{"formula": "additional Cl atom in a-TaC", "case": "mean over cells, at the most stable site", "xc": "r²SCAN", "remark": "a most stable site has a host atom moved to another place, and a lower one may have been missed; a learned potential made the glass", "closest host-atom distance from Cl [Å]": 2.53, "N_c of Cl": 6.3}
{"formula": "additional Cl atom in a-W2C", "case": "mean over cells, at the most stable site", "xc": "r²SCAN", "remark": "a most stable site has a host atom moved to another place, and a lower one may have been missed; a learned potential made the glass", "closest host-atom distance from Cl [Å]": 2.37, "N_c of Cl": 5.3}